Calculations on substitutional O on the Si site 4.6 Å below the Si/Ti-terminated C54-TiSi2(131) surface (lattice parameters a < b < c, O moves off the lattice site on relaxation) with rev-vdW-DF2 yield an O height above the topmost atoms of the clean surface of -5.46 Å, a deviation of the oxygen atom from the regular lattice position of 1.25 Å, a distance between O and the closest Si atom of 1.78 Å, a distance between O and the closest Ti atom of 1.90 Å, an O Bader charge of -1.41 e and a maximum displacement of the host atoms of 0.17 Å.

With rev-vdW-DF2, we obtain for the transition state for diffusion of O into the Al-terminated γ-TiAl(110) surface (indices of the four-atom cell, 1.5 O atoms/nm², between its most stable site up to 2.15 Å deep and that 2.15 to 5 Å deep) an O height above the topmost atoms of the clean surface of -4.56 Å, a distance between O and the closest Al atom of 1.88 Å, a distance between O and the closest Ti atom of 2.05 Å and an O Bader charge of -1.75 e.

Calculations on O_Ta in Al3Ta(110) (Al-terminated, site depth 1.3 Å) (O displaced from the lattice site after relaxation) with rev-vdW-DF2 (remark: metastable, as the impurity lies lower away from the site) yield an O height above the topmost atoms of the clean surface of -0.02 Å, a deviation of the oxygen atom from the regular lattice position of 1.93 Å, a distance between O and the closest Al atom of 1.82 Å, an O Bader charge of -1.75 e and a maximum displacement of the host atoms of 0.41 Å.

With rev-vdW-DF2, we obtain for substitutional O at the Al site 2.1 Å below the Al/Ni-terminated NiAl(110) surface (O displaced from the lattice site after relaxation) (remark: metastable, as the impurity lies over 1 eV lower away from the site) an O height above the topmost atoms of the clean surface of -2.19 Å, a deviation of the oxygen atom from the regular lattice position of 2.22 Å, a distance between O and the closest Al atom of 1.89 Å, a distance between O and the closest Ni atom of 1.90 Å, an O Bader charge of -1.55 e and a maximum displacement of the host atoms of 0.46 Å.

With rev-vdW-DF2, we obtain for a single O-for-Si substitution 2.3 Å deep in the Mo/Si-terminated (110) slab of tetragonal MoSi2 an O height above the topmost atoms of the clean surface of -1.95 Å, a deviation of the oxygen atom from the regular lattice position of 0.52 Å, a distance between O and the closest Mo atom of 2.05 Å, a distance between O and the closest Si atom of 2.37 Å, an O Bader charge of -1.02 e and a maximum displacement of the host atoms of 0.26 Å.